{"formula": "CuSr2B2O6", "sg": "P2_1/c, #14", "case": "point defect Va_O^{×} (site 1 of 3), supercell size: 44 atoms, reference: pure elements", "xc": "r²SCAN", "formation enthalpy [eV]": 4.4}
{"formula": "NiIrSi", "sg": "P4/nmm, #129", "case": "point defect Va_Ir^{×}, supercell size: 24 atoms, reference: pure elements", "xc": "GGA-PBEsol", "formation enthalpy [eV]": 0.6}
{"formula": "Cu2Ag", "sg": "Cm, #8", "case": "point defect Va_Ag^{×} (site 1 of 3), 36-atom cell, Cu-rich growth conditions", "xc": "HSE", "remark": "doubtful: it includes the strain energy of another functional's geometry", "formation enthalpy [eV]": 0.8}
{"formula": "PtSnVS6", "sg": "Cm, #8", "case": "point defect Va_S^{×} (next to 2 Sn and 1 V), supercell size: 27 atoms, reference: pure elements", "xc": "r2SCAN+D3(BJ)", "remark": "doubtful: it includes the strain energy of another functional's geometry", "formation enthalpy [eV]": 1.0}
{"formula": "GaIn7P7Sb", "sg": "Cm, #8", "case": "point defect Va_In^{×} (site 5 of 7), supercell size: 32 atoms, reference: pure elements", "xc": "GGA-PBEsol", "remark": "doubtful", "formation enthalpy [eV]": 3.7}
{"formula": "TlInSb4", "sg": "P6/mmm", "case": "neutral In-on-Tl antisite, 36-atom cell, from the pure elements", "xc": "PET-OMat-S (machine-learned potential)", "formation enthalpy [eV]": 0.1}
{"formula": "AlB2P3", "sg": "P3m1, #156", "case": "point defect Va_Al^{×} (site 1 of 2), supercell size: 36 atoms, reference: pure elements", "xc": "GGA-PBEsol", "formation enthalpy [eV]": 0.6}
{"formula": "NbW2TiO8", "sg": "Pmmm, #47", "case": "point defect Va_W^{×} (site 1 of 2), supercell size: 36 atoms, reference: pure elements", "xc": "GGA-PBEsol", "remark": "doubtful: the cell isn't fully relaxed", "formation enthalpy [eV]": 0.5}
{"formula": "In3Sc2Y2N7", "sg": "R3m, #160", "case": "point defect Sc_Y^{×} (site 1 of 2), supercell size: 42 atoms, reference: pure elements", "xc": "GGA-PBEsol", "remark": "doubtful: it relaxed to a cell whose proportions differ from the given one's by over 8%", "formation enthalpy [eV]": -0.3}
{"formula": "Sc2SeS", "sg": "R3m", "case": "neutral C interstitial, 52-atom cell, from the pure elements", "xc": "HSE", "remark": "doubtful: it includes the strain energy of another functional's geometry", "formation enthalpy [eV]": 2.9}
{"formula": "ZnHg3Cd2Se6", "sg": "P3m1, #156", "case": "point defect Li_i^{×}, supercell size: 36 atoms, reference: pure elements", "xc": "MACE-MPA-0 (machine-learned potential)", "formation enthalpy [eV]": -0.9}
{"formula": "Fe2ThGe2", "sg": "I4/mmm, #139", "case": "point defect Va_Th^{×}, supercell size: 25 atoms, reference: pure elements", "xc": "SevenNet-0 (machine-learned potential)", "formation enthalpy [eV]": 3.4}
{"formula": "Al2AuPtCa", "sg": "P4/nmm, #129", "case": "point defect Al_i^{×}, supercell size: 30 atoms, reference: pure elements", "xc": "GGA-PBEsol", "remark": "doubtful: a label or description may not fit the structure that was computed", "formation enthalpy [eV]": 1.1}
{"formula": "ScLuB2O6", "sg": "R-3, #148", "case": "point defect Va_Lu^{×}, supercell size: 40 atoms, reference: pure elements", "xc": "r2SCAN+D3(BJ)", "remark": "doubtful: it includes the strain energy of another functional's geometry", "formation enthalpy [eV]": 15.8}
{"formula": "Pd4Pt2La2B", "sg": "I4/mmm, #139", "case": "point defect Va_La^{×}, supercell size: 36 atoms, reference: pure elements", "xc": "PET-OMAD-S (machine-learned potential)", "formation enthalpy [eV]": 2.7}
{"formula": "Ge2Si7C", "sg": "R3m, #160", "case": "point defect Va_Si^{×} (site 1 of 7), supercell size: 30 atoms, reference: pure elements", "xc": "HSE", "remark": "doubtful: it includes the strain energy of another functional's geometry", "formation enthalpy [eV]": 2.7}